First-principles data

HSE06 run on Ba5P4 [Pnma], (100) surface, 8.3 Å film finished: electron affinity = 1.37 eV